DFT results

Within r2SCAN+rVV10, XeF2 adsorbed on bare cubic TaN(100), distorted (coverage 0.65 per nm², reacted: split into Xe (on Ta) and 2 × F (on Ta), 2 Xe-F bonds opened) (remark: the thin slab distorts; the surface is metastable, as it has a lower form) is found to have a min. d(Xe–Ta), adsorbate Xe to surface Ta of 3.17 angstrom and a min. d(F–Ta), adsorbate F to surface Ta of 1.92 angstrom. Within r²SCAN, interstitial F at the metastable form of the coincidence interface of Al-terminated θ-CuAl2(001) with N-terminated WC-type TaN(0001) (one solute atom per 1.08 nm², matched at 3:15 surface cells, rotated by 15°, TaN strained by 0.1% and -3.7%) (remark: not checked against measurements; an idealized interface, with no sites tried inside the TaN; the clean interface may be only metastable; a lower structure may exist) is found to have a segregation energy at the most stable site, relative to an interstitial site in bulk CuAl2 (negative = favourable) of -0.91 eV. A cerium dopant on a zirconium site in zirconia (No. 29) was studied in DD-RSH-CAM, where its minimum Ce–O interatomic distance in charge state +2 equals 2.10 angstrom, its displacement of Ce from the lattice site in charge state +2 equals 0.19 angstrom, its minimum Ce–O interatomic distance in charge state 0 equals 2.12 angstrom, its displacement of Ce from the lattice site in charge state 0 equals 0.09 angstrom, its minimum Ce–O interatomic distance in charge state -1 equals 2.21 angstrom and its displacement of Ce from the lattice site in charge state -1 equals 0.13 angstrom. Within a collision-limit estimate on ωB97M-V//PBE0-D3(BJ), the gas-phase reaction Sr(tfac)2 → Sr(tfac) + tfac (tfac: trifluoroacetylacetonato) (remark: not checked against measurements) is found to have a log10 of the upper limit to the high-pressure-limit rate constant (s⁻¹) at 200 °C of -36.6, a log10 of the upper limit to the high-pressure-limit rate constant (s⁻¹) at 300 °C of -26.6 and a log10 of the upper limit to the high-pressure-limit rate constant (s⁻¹) at 400 °C of -19.6. adsorbed CH3C(O)NCH2 on Rh(111) was studied in detailed balance with unit sticking on rev-vdW-DF2 (remark: this method missed its lab check on binding energies), where its lg(k_des/s⁻¹) at T = 200 °C equals -6.4, its lg(k_des/s⁻¹) at T = 300 °C equals -2.0 and its lg(k_des/s⁻¹) at T = 400 °C equals 1.1. the gas-phase reaction [Ga(SMe)3]2 → 2 Ga(SMe)3 was studied in PBE0-D3(BJ) (remark: not checked against measurements), where its ΔH_diss at 298 K equals 133.2 kJ mol⁻¹ and its reaction entropy ΔSr (298 K, 1 bar) equals 209 J/(mol K). An ordered monolayer of the phosphonic acid C11H26NO3P (R-PO(OH)2 → RPO3H* + ½ H2, R = 11-aminoundecyl) on clean Ru(0001) (surface density 3.17 molecules per nm², 1 in each cell) was studied in optB88-vdW on rev-vdW-DF2 geometries (remark: not checked against measurements; noisy by about 0.05 eV), where its work function of the surface without the monolayer equals 5.32 eV. Within B2GP-PLYP-D3(BJ)//ωB97X-D3(BJ), the gas-phase dissociative ionization e⁻ + BMe2(NCO) → BMe2 + NCO⁺ + 2 e⁻ (remark: not checked against measurements) is found to have a thermodynamic energy threshold E_thr at 0 K of 17.64 eV. Within PW6B95-D3(BJ)//ωB97X-D3(BJ), the gas-phase protolysis MoO2F2 + N2H4 → MoO2(NH2NH)F + HF (remark: the same calculation in ωB97M-V missed its lab check on transition metals' reaction enthalpies) is found to have an enthalpy change of the reaction at 298 K of 13.3 kJ mol⁻¹. The reaction HfCp2Cl2 → Hf(C5H5)2Cl* + Cl* (HfCp2Cl2 = dichlorobis(cyclopentadienyl)hafnium) on clean C54-TiSi2(001) (1.57 nm² surface unit cell) was studied in r2SCAN+rVV10 (remark: the slab has a lower form), where its Hf–Cl separation at the saddle point for the bond that breaks equals 3.29 angstrom and its lower bound for the imaginary normal-mode frequency of the first-order saddle point equals 53 1/cm. A surface O atom (bonded to H and 3 Al; donating an H bond to O; 0.1 Å below the adsorbate-free surface's top heavy atom) beside reacted acetic acid (split into C2H3O2 (on Al) and H (on O)) on bare alpha-Al2O3 (0001) (θ = 0.73 nm⁻²) was studied in HSE06 ΔSCF on r2SCAN+rVV10 geometries (remark: other products may be lower), where its O 1s XPS peak position on a binding-energy scale zeroed at the adsorbate-free surface's vacuum level and calibrated with one measured line equals 537.20 eV and its O 1s binding energy shift relative to the substrate peak equals 1.96 eV. O atom loss on electron ionization of gaseous RuO2H2 leaving a rearranged Ru(O)H2⁺ cation and 2 free electrons was studied in PBE0-D3(BJ)//ωB97X-D3(BJ) (remark: not checked against measurements), where its thermodynamic energy threshold E_thr at 0 K equals 13.07 eV. the adsorbed Cl atom on suspended monolayer SnSe with the puckered, black-phosphorus-like structure was studied in r2SCAN+rVV10, where its ground-state charge for electron chemical potential at midgap equals -1 e. An O atom (bonded to 2 In and 1 Zn at 2.06 to 2.08 Å) in a-In–Ga–Zn–O with cation ratio In:Ga:Zn = 3:2:1 (defect-free quenched configuration #1) was studied in LAK on r2SCAN geometries (remark: such values missed their lab check; a learned potential made the glass), where its nuclear quadrupole coupling constant C_Q of ¹⁷O equals 4.13 MHz. Within PBE0-D3(BJ)//ωB97X-D3(BJ), the gas-phase dissociation LaMeCl2 → LaMeCl + Cl (remark: not checked against measurements) is found to have a bond cleavage energy at 0 K of 5.22 eV. The reaction HfCl4 → HfCl3* + Cl* at a full inhibitor layer of trimethoxy(phenyl)silane (bound by SiPh(OMe)3 → SiC9H13O3* + ½ H2; 1.3 per nm²) on clean W(110) (1.48 nm² slab cell, gas phase at 10 Pa) was studied in transition-state theory on rev-vdW-DF2//r2SCAN+rVV10 (remark: not checked against measurements; with estimated vibrations), where its base-10 logarithm of the per-site net rate in s⁻¹ at 150 °C, assuming no competing reactions equals 4.2, its base-10 logarithm of the per-site net rate in s⁻¹ at 250 °C, assuming no competing reactions equals 4.1 and its base-10 logarithm of the per-site net rate in s⁻¹ at 350 °C, assuming no competing reactions equals 2.9. Within ωB97X-D3(BJ), gaseous Co(CO)2(NO)(NCMe)⁻ (doublet, anion of: (acetonitrile)dicarbonyl(nitrosyl)cobalt) (remark: the ion is at best metastable) is found to have an angle subtended at Co by two N atoms of 93 °. An interstitial tungsten atom in wurtzite gallium nitride (charge +3, spin 1/2, about Cs symmetry, nucleus: Ga with 4 N at 1.91 to 2.02 Å, 2.91 Å from the atom with the most spin) was studied in HSE06 (remark: the isotropic part lacks core polarization), where its ⁶⁹Ga principal hyperfine coupling constant (smallest in magnitude) equals 18.1 MHz, its intermediate-magnitude principal value of the ⁶⁹Ga hyperfine tensor equals 18.4 MHz and its gallium-69 hyperfine parameter along the principal axis of strongest coupling equals 20.5 MHz. Within DD-PBE0, Cl on O's site in amorphous Ga-Zn oxide (Ga:Zn = 1:2) (at an O site originally bonded to Ga at 1.83 Å, Ga at 1.85 Å, Zn at 1.99 Å, Fermi level at the conduction band minimum, against ½Cl2 and ½O2) (remark: a learned potential made the glass; not checked against measurements; one site in one model; includes a lasting rearrangement of the glass) is found to have an energy required to form the defect in charge state +1 of 2.76 eV and an energy required to form the defect in charge state -1 of 3.29 eV. A complex of a magnesium dopant on a zinc site and a zinc vacancy in wurtzite zinc oxide (charge +1, spin 3/2, about Cs symmetry, nucleus: O with 2 Zn at 1.91 Å and 1 Mg at 1.92 Å, 3.44 Å from the atom with the most spin) was studied in r2SCAN on HSE06 geometries (remark: in a test radical the isotropic part was over 25% off the all-electron value), where its isotropic hyperfine interaction with the oxygen-17 nucleus equals -10.1 MHz and its ¹⁷O dipolar hyperfine coupling T (A∥ = a_iso + 2T) equals -9.28 MHz. Within r2SCAN+rVV10, polar orthorhombic Hf0.5Zr0.5O2 (space group 29) with cation-site Y at 12.5% and compensating O vacancies on 3.12% of the O sublattice (one Hf14Zr14Y4O62 quasi-random supercell as a single-domain (001) film, equibiaxial strain of +2%, Voigt axes set with 1 on the long axis and 3 on the polarization vector counted from the fluorite structure) (remark: not checked against measurements) is found to have an elastic stiffness constant C44 of 73 GPa, an elastic stiffness constant C55 of 55 GPa and an elastic stiffness constant C66 of 87 GPa. An O atom (bonded to 2 In and 2 Zn; 3.87 Å from the defect) at an O vacancy holding two H (charge 0; as two H on metals; the missing O was bonded to 1 In and 3 Zn; nearest metals Zn at 1.9 Å, Zn at 2.1 Å, Zn at 2.2 Å, In at 2.3 Å and Zn at 3.0 Å) in amorphous In-Zn oxide (In:Zn = 1:3) was studied in r²SCAN (remark: such values missed their lab check; a learned potential made the glass), where its nuclear quadrupole coupling constant C_Q of ¹⁷O equals 3.47 MHz and its asymmetry parameter η of the electric field gradient tensor equals 0.17. Al-for-Ru substitution in amorphous Ru72B28 (mean value over the sites sampled) was studied in r²SCAN (remark: not checked against measurements; a learned potential made the glass; some hops differ from the host atom's; sites were chosen for an easy hop of the host's atom), where its defect-pair binding energy with a neighbouring V_Ru (positive: attractive, negative: repulsive) equals 0.07 eV. the N dopant at the O site of amorphous In-Zn-O with cation ratio In:Zn = 1:5 (on a host O site, original nearest neighbours Zn (2.08 Å), Zn (2.08 Å), In (2.20 Å) and In (2.31 Å)) was studied in HSE06 (remark: a learned potential made the glass; not checked against measurements, and a related check on crystals missed; a single hole may be bound too weakly; one site in one model), where its U_eff equals -0.26 eV. the gas-phase dissociative electron attachment e⁻ + SiMe2(SH) → SiMe2⁻ + SH was studied in CCSD(T)//ωB97X-D3(BJ) (remark: not checked against measurements), where its thermodynamic energy threshold E_thr at 0 K equals 2.36 eV. An In atom (neighbours O at 1.97, 2.11, 2.12, 2.23 and 2.26 Å; nearest metal Zn at 3.07 Å) in a-In–Ga–Zn–O with cation ratio In:Ga:Zn = 1:1:4 (defect-free quenched configuration #1) was studied in r²SCAN (remark: not checked against measurements; a learned potential made the glass), where its In 1s binding energy shift in the initial-state approximation, relative to the In mean in the pristine film equals -0.37 eV. Ge in place of one Co atom 4.3 Å below the Co/Si-terminated CoSi(100) surface was studied in RPBE on rescaled rev-vdW-DF2 geometries (remark: the same calculation in rev-vdW-DF2 missed its lab check on pure metals; the clean slab may be magnetic), where its energy to replace one cobalt atom with germanium, using solid germanium and ferromagnetic solid cobalt as reservoirs equals 3.47 eV. Within LAK on r2SCAN geometries, an In atom (bonded to 6 O; 2.50 Å from the defect) at an O vacancy holding two H (charge +2; as one H on metal and a hydroxyl; the missing O was bonded to 4 In; nearest metals In at 2.1 Å, In at 2.2 Å, In at 2.3 Å, In at 2.3 Å and In at 3.4 Å) in a-In–Ga–Zn–O with cation ratio In:Ga:Zn = 10:1:1 (remark: such values missed their lab check, which had only other elements; a learned potential made the glass) is found to have a ¹¹⁵In NQCC (C_Q) of -216 MHz. An O atom (bonded to 2 In and 1 Ga; 3.55 Å from the defect) at interstitial H (charge -1; as a hydroxyl; nearest metals Zn at 2.5 Å, In at 2.6 Å, In at 2.6 Å, Zn at 2.9 Å and Ga at 3.0 Å) in a-In–Ga–Zn–O with cation ratio In:Ga:Zn = 2:2:1 was studied in HSE06 on r2SCAN geometries (remark: such values missed their lab check; a learned potential made the glass; metals trap two of the electrons, and in HSE06 such forms are almost never as stable as charge +1; includes a lasting rearrangement of the glass), where its nuclear quadrupole coupling constant C_Q of ¹⁷O equals 5.20 MHz. Within r²SCAN, Cu on the Ni site at the coincidence interface between NiAl(110) and O-terminated α-quartz SiO2(0001) (one solute atom per 1.74 nm², with SiO2 strained 2.9% and 0.8% to fit a 15:8 surface-cell match at 30° rotation) (remark: this method missed its lab check; an idealized interface, with no sites tried inside the SiO2; the partner has distorted; the conductor would break within itself first; the fracture surfaces are metastable; the bare oxygen-rich face may have a lower form) is found to have a Rice-Wang ΔW_sep per solute, solute retained on the cleaved NiAl surface (< 0 embrittling) of 0.00 eV and an areal change in work of separation caused by the solute (negative if embrittling), solute on the NiAl fracture surface of 0.00 J m-2. the gas-phase reaction SiCl3N(CH3)2 → CH3NCH2 + SiHCl3 was studied in ωB97M-V//PBE0-D3(BJ) (remark: not checked against measurements), where its reaction enthalpy ΔrH at T = 298 K equals 169.4 kJ mol⁻¹. Within r2SCAN-D4//ωB97X-D3(BJ), the gas-phase bond fission of ZrHF yielding ZrF + H (remark: not checked against measurements; a ground state's spin is unsure) is found to have a bond cleavage energy at 0 K of 3.08 eV.